Simulation summary

At the PBEsol ΔSCF on r²SCAN+rVV10 geometries level, a surface Zn atom (bonded to 3 O, and to O of the adsorbate; level with the adsorbate-free surface's top heavy atom; Zn-O 1.90 to 1.99 Å, Zn-adsorbate O 1.98 Å) beside reacted HCOOH (split into CHO2 (on Zn) and H (on O)) on clean (10-10) surface of wurtzite ZnO (adsorbate coverage of 0.75 per nm²) (remark: other products may be lower) shows a Zn 2p3/2 CLS relative to the substrate component of 0.06 eV.